Relaxed structures from a DFT study of the step SiMe3(NMe2) → SiMe3* + NMe2* on bare Al(111)

They can include metastable forms, forms that only their symmetry keeps from distorting, and reference structures, such as a clean host or a free molecule. Many lattices were held, and may come from another functional. Learned potentials proposed many of the starting structures, and made any amorphous part.

A slab (64 Al, 5 C, 15 H, 1 N and 1 Si atoms), relaxed in r2SCAN+rVV10 with the first 32 atoms held:
86
Lattice="11.281 0 0 -5.6405 9.7696 0 0 0 22" pbc="T T F"
Al 0 1.628 4.75
Al 2.82 1.628 4.75
Al 5.641 1.628 4.75
Al 8.461 1.628 4.75
Al -1.41 4.071 4.75
Al 1.41 4.071 4.75
Al 4.23 4.071 4.75
Al 7.051 4.071 4.75
Al -2.82 6.513 4.75
Al 0 6.513 4.75
Al 2.82 6.513 4.75
Al 5.641 6.513 4.75
Al -4.23 8.956 4.75
Al -1.41 8.956 4.75
Al 1.41 8.956 4.75
Al 4.23 8.956 4.75
Al 1.41 0.814 7.053
Al 4.23 0.814 7.053
Al 7.051 0.814 7.053
Al 9.871 0.814 7.053
Al 0 3.257 7.053
Al 2.82 3.257 7.053
Al 5.64 3.257 7.053
Al 8.461 3.257 7.053
Al -1.41 5.699 7.053
Al 1.41 5.699 7.053
Al 4.23 5.699 7.053
Al 7.051 5.699 7.053
Al -2.82 8.141 7.053
Al 0 8.141 7.053
Al 2.82 8.141 7.053
Al 5.641 8.141 7.053
Al 5.628 0.009 9.335
Al 8.45 0.011 9.348
Al 9.857 2.448 9.345
Al 8.442 4.893 9.342
Al -1.428 7.328 9.335
Al 1.39 7.338 9.324
Al 4.228 7.327 9.344
Al -0.002 0.015 9.353
Al 2.807 0.048 9.397
Al 4.198 2.424 9.392
Al 1.433 2.464 9.437
Al 7.03 2.453 9.356
Al 0.016 4.87 9.376
Al 2.782 4.863 9.352
Al 5.625 4.883 9.366
Al 7.043 7.327 9.366
Al 5.64 1.619 11.645
Al -1.457 4.069 11.595
Al -0.021 6.523 11.619
Al 2.794 6.523 11.576
Al -1.411 8.934 11.609
Al 1.393 8.963 11.646
Al -0.024 1.647 11.657
Al 8.438 1.629 11.669
Al 4.161 4.064 11.657
Al 7.018 4.07 11.679
Al -2.85 6.505 11.668
Al 5.613 6.502 11.685
Al -4.259 8.94 11.654
Al 4.213 8.961 11.664
Al 2.821 1.577 12.019
Al 1.35 4.079 12.272
N 1.084 4.512 14.046
H -0.749 3.498 14.295
H 2.87 5.614 14.271
Si 3.1 1.125 14.503
H -2.123 8.406 14.583
H -0.589 9.294 14.558
C -0.143 4.274 14.776
C 1.903 5.467 14.764
H 1.415 6.454 14.846
H 5.109 2.544 14.909
H -0.764 5.184 14.852
C -1.615 9.307 14.94
H 0.89 0.083 14.985
H 0.781 1.843 15.101
H 3.632 3.497 15.085
C 1.413 0.983 15.325
C 4.082 2.525 15.288
H 0.067 3.941 15.804
H 2.106 5.121 15.789
H -1.557 9.241 16.034
H 1.527 0.915 16.414
H 4.129 2.387 16.375

A slab (64 Al, 5 C, 15 H, 1 N and 1 Si atoms), relaxed in rev-vdW-DF2 with the first 32 atoms held:
86
Lattice="11.281 0 0 -5.6405 9.7696 0 0 0 22" pbc="T T F"
Al 0 1.628 4.75
Al 2.82 1.628 4.75
Al 5.641 1.628 4.75
Al 8.461 1.628 4.75
Al -1.41 4.071 4.75
Al 1.41 4.071 4.75
Al 4.23 4.071 4.75
Al 7.051 4.071 4.75
Al -2.82 6.513 4.75
Al 0 6.513 4.75
Al 2.82 6.513 4.75
Al 5.641 6.513 4.75
Al -4.23 8.956 4.75
Al -1.41 8.956 4.75
Al 1.41 8.956 4.75
Al 4.23 8.956 4.75
Al 1.41 0.814 7.053
Al 4.23 0.814 7.053
Al 7.051 0.814 7.053
Al 9.871 0.814 7.053
Al 0 3.257 7.053
Al 2.82 3.257 7.053
Al 5.64 3.257 7.053
Al 8.461 3.257 7.053
Al -1.41 5.699 7.053
Al 1.41 5.699 7.053
Al 4.23 5.699 7.053
Al 7.051 5.699 7.053
Al -2.82 8.141 7.053
Al 0 8.141 7.053
Al 2.82 8.141 7.053
Al 5.641 8.141 7.053
Al 0.007 0.006 9.424
Al 2.823 0.042 9.448
Al 5.648 0.006 9.397
Al 8.464 0.007 9.424
Al -1.409 2.443 9.417
Al 4.211 2.416 9.449
Al 7.047 2.448 9.434
Al 0.023 4.865 9.418
Al 2.796 4.859 9.404
Al 5.641 4.872 9.432
Al 8.451 4.888 9.418
Al -4.222 7.315 9.434
Al -1.415 7.32 9.397
Al 1.404 7.336 9.392
Al 4.24 7.323 9.414
Al 1.446 2.457 9.486
Al -1.412 4.057 11.717
Al 0.01 6.492 11.74
Al 2.806 6.486 11.699
Al -1.381 8.921 11.725
Al 5.66 1.602 11.78
Al 8.479 1.612 11.815
Al 0.041 1.651 11.788
Al 4.143 4.028 11.78
Al 7.041 4.046 11.834
Al -2.822 6.484 11.815
Al 5.632 6.474 11.815
Al -4.228 8.927 11.773
Al 1.428 8.946 11.793
Al 4.243 8.941 11.812
Al 2.85 1.551 12.264
Al 1.366 4.064 12.536
N 1.068 4.55 14.295
H -0.773 3.524 14.508
H 2.851 5.679 14.487
Si 3.126 1.082 14.74
H -2.092 8.35 14.768
H -0.547 9.249 14.753
C -0.16 4.286 15.023
C 1.895 5.503 15.013
H 5.135 2.529 15.148
H -0.784 5.202 15.133
H 1.388 6.488 15.131
C -1.578 9.249 15.149
H 0.889 0.039 15.186
H 0.799 1.81 15.371
H 3.635 3.466 15.371
C 4.106 2.487 15.546
C 1.427 0.927 15.562
H 0.051 3.912 16.047
H 2.138 5.138 16.033
H -1.512 9.156 16.25
H 4.171 2.324 16.638
H 1.544 0.816 16.656

A slab (64 Al, 5 C, 15 H, 1 N and 1 Si atoms), relaxed in PBEsol with the first 32 atoms held:
86
Lattice="11.281 0 0 -5.6405 9.7696 0 0 0 22" pbc="T T F"
Al 0 1.628 4.75
Al 2.82 1.628 4.75
Al 5.641 1.628 4.75
Al 8.461 1.628 4.75
Al -1.41 4.071 4.75
Al 1.41 4.071 4.75
Al 4.23 4.071 4.75
Al 7.051 4.071 4.75
Al -2.82 6.513 4.75
Al 0 6.513 4.75
Al 2.82 6.513 4.75
Al 5.641 6.513 4.75
Al -4.23 8.956 4.75
Al -1.41 8.956 4.75
Al 1.41 8.956 4.75
Al 4.23 8.956 4.75
Al 1.41 0.814 7.053
Al 4.23 0.814 7.053
Al 7.051 0.814 7.053
Al 9.871 0.814 7.053
Al 0 3.257 7.053
Al 2.82 3.257 7.053
Al 5.64 3.257 7.053
Al 8.461 3.257 7.053
Al -1.41 5.699 7.053
Al 1.41 5.699 7.053
Al 4.23 5.699 7.053
Al 7.051 5.699 7.053
Al -2.82 8.141 7.053
Al 0 8.141 7.053
Al 2.82 8.141 7.053
Al 5.641 8.141 7.053
Al 0.005 0.011 9.388
Al 2.818 0.044 9.438
Al 5.633 0.004 9.373
Al 8.455 0.006 9.383
Al 4.207 2.419 9.427
Al 7.039 2.446 9.396
Al 9.866 2.445 9.382
Al 0.023 4.866 9.417
Al 2.792 4.86 9.386
Al 5.635 4.879 9.398
Al 8.451 4.89 9.379
Al -4.228 7.324 9.403
Al -1.419 7.325 9.379
Al 1.394 7.334 9.363
Al 4.233 7.324 9.379
Al 1.441 2.46 9.475
Al 2.807 6.508 11.64
Al -0.003 1.64 11.724
Al 5.65 1.61 11.722
Al 8.453 1.617 11.734
Al -1.443 4.056 11.665
Al 4.169 4.052 11.722
Al 7.032 4.059 11.743
Al -2.832 6.495 11.744
Al -0.006 6.502 11.703
Al 5.628 6.492 11.744
Al -4.243 8.935 11.725
Al -1.4 8.929 11.697
Al 4.226 8.95 11.726
Al 1.406 8.951 11.718
Al 2.83 1.576 12.091
Al 1.363 4.062 12.336
N 1.045 4.577 14.087
H -0.783 3.54 14.303
H 2.834 5.685 14.276
Si 3.114 1.096 14.57
H -2.117 8.371 14.605
H -0.568 9.267 14.581
C -0.158 4.287 14.83
C 1.887 5.492 14.818
H 5.105 2.569 14.937
H 0.862 0.092 14.992
H -0.783 5.196 14.986
H 1.391 6.475 14.989
C -1.598 9.271 14.983
H 0.814 1.862 15.203
H 3.592 3.473 15.204
C 1.42 0.96 15.385
C 4.088 2.502 15.363
H 0.075 3.879 15.838
H 2.155 5.087 15.819
H -1.528 9.182 16.085
H 1.531 0.831 16.478
H 4.183 2.333 16.452
